First-principles data

Ti2Fe2Ni2GaAl in P-4m2, no. 115
functional: r2SCAN
net magnetic moment μ: 0.00 μ_B/atom

Fe2Pd6Ga in Fmmm
functional: r2SCAN
net magnetic moment μ: 0.89 μ_B/atom

Zr3Co2Ga4 in C2/m, no. 12
functional: r2SCAN
net magnetic moment μ: 0.00 μ_B/atom

Y5Fe2 in C2/c
functional: r2SCAN
net magnetic moment μ: 0.00 μ_B/atom

LaInIrO6 in P-31c
functional: r2SCAN
net magnetic moment μ: 0.00 μ_B/atom

CrIr in Pmma, no. 51
functional: r2SCAN
net magnetic moment μ: 0.00 μ_B/atom

MnV5Cl12 in C2/m, no. 12
functional: r2SCAN+U+rVV10
net magnetic moment μ: 0.00 μ_B/atom

SrCaCu2O4 in Amm2, no. 38
functional: r2SCAN
net magnetic moment μ: 0.00 μ_B/atom

PuBr2 in P6_3mc, no. 186
functional: r2SCAN+rVV10
net magnetic moment μ: 2.00 μ_B/atom

CrAt2 in C2/m, no. 12
functional: r2SCAN+rVV10
net magnetic moment μ: 0.00 μ_B/atom

La2ScAg in P4mm, no. 99
functional: r2SCAN
net magnetic moment μ: 0.00 μ_B/atom

NiFe2V3(PO4)6 in P1, no. 1
functional: r2SCAN+U
net magnetic moment μ: 0.08 μ_B/atom

Y5Ni2 in C2/c, no. 15
functional: r2SCAN
net magnetic moment μ: 0.00 μ_B/atom

Cr2NiPt5 in Pbam
functional: r2SCAN
net magnetic moment μ: 0.58 μ_B/atom

K4IO6 in R-3c
functional: r2SCAN
net magnetic moment μ: 0.09 μ_B/atom

Rb2LiCeI6 in Fm-3m, no. 225
functional: r2SCAN+U
net magnetic moment μ: 0.10 μ_B/atom

Ti3Ni2IrGa3 in P-62m
functional: r2SCAN
net magnetic moment μ: 0.17 μ_B/atom

Li7TcO6 in R3, no. 146
functional: r2SCAN
net magnetic moment μ: 0.14 μ_B/atom

MnCoZn4 in C2/m, no. 12
functional: r2SCAN
net magnetic moment μ: 0.00 μ_B/atom

NpCl3 in Cmcm, no. 63
functional: r2SCAN+rVV10
net magnetic moment μ: 0.00 μ_B/atom

CrMn2Ni9 in P4/mmm
functional: r2SCAN
net magnetic moment μ: 1.21 μ_B/atom

NiAu2InO6 in C2/c
functional: r2SCAN+U
net magnetic moment μ: 0.00 μ_B/atom

Mg3MnPd6 in P2_1/m, no. 11
functional: r2SCAN
net magnetic moment μ: 0.00 μ_B/atom

FeGaRuO6 in P-31c, no. 163
functional: r2SCAN+U
net magnetic moment μ: 0.33 μ_B/atom

Li6Co2OF11 in P1, no. 1
functional: r2SCAN+U
net magnetic moment μ: 0.05 μ_B/atom

Ca2MnAs2 in Ibam, no. 72
functional: r2SCAN
net magnetic moment μ: 0.00 μ_B/atom

Mn2Ni3Si in P63/mmc
functional: r2SCAN
net magnetic moment μ: 0.00 μ_B/atom

Ba(O2)F3 in P-1, no. 2
functional: r2SCAN+rVV10
net magnetic moment μ: 0.00 μ_B/atom

CuCoCrF6 in P-31c, no. 163
functional: r2SCAN+U
net magnetic moment μ: 0.67 μ_B/atom

Ca2MnPd3As4 in P-4m2, no. 115
functional: r2SCAN
net magnetic moment μ: 0.00 μ_B/atom

NbV3Mo in C2/m
functional: r2SCAN
net magnetic moment μ: 0.06 μ_B/atom

FePd12In3 in P4/mmm, no. 123
functional: r2SCAN
net magnetic moment μ: 0.00 μ_B/atom